Simulation summary

rev-vdW-DF2 predicts that CdI2-type MnI2 (at a pressure of 6 GPa) (remark: not the ground state) has a lowest optical phonon at the zone centre (negative if imaginary) of 83.65 cm⁻¹.
GGA-PBEsol gives LiNaO in No. 129 (under biaxial strain of -0.8% in the (001) plane) a lowest optical phonon at the zone centre (negative if imaginary) of 179.2 cm⁻¹ and a mean electronic relative permittivity of 2.980.
PET-OMAD-S (machine-learned potential) predicts that CSi3 in No. 160 has a lowest optical phonon at the zone centre (negative if imaginary) of 161.6 cm⁻¹.
GGA-PBEsol gives In5AlP4As2 in Cm (on the lattice of Ga5AlP4As2) a lowest optical phonon at the zone centre (negative if imaginary) of 12.96 cm⁻¹, a mean electronic relative permittivity of 11.02 and a long-wavelength refractive index (mean over directions) of 3.319.
GGA-PBEsol gives LaCuOS in No. 129 (ε = +3% along [110], all other strain components zero) a lowest optical phonon at the zone centre (negative if imaginary) of 58.27 cm⁻¹, a mean electronic relative permittivity of 7.565 and a long-wavelength refractive index (mean over directions) of 2.751.
GGA-PBEsol gives Ba2F3Cl in No. 160 a lowest optical phonon at the zone centre (negative if imaginary) of 49.23 cm⁻¹, a mean electronic relative permittivity of 2.517, a long-wavelength refractive index (mean over directions) of 1.587 and a birefringence (extraordinary less ordinary index) of -0.006.
MACE-MPA-0 (machine-learned potential) predicts that B4Al2N5P in P3m1 has a lowest optical phonon at the zone centre (negative if imaginary) of 58.05 cm⁻¹.
PET-MAD-S 1.6 (machine-learned potential) gives a 2D slab of ZrSnS4 (uniaxially strained in-plane by +2.4%, normal to a shortest lattice vector, remaining dimensions unchanged) a lowest optical phonon at the zone centre (negative if imaginary) of 56.08 cm⁻¹.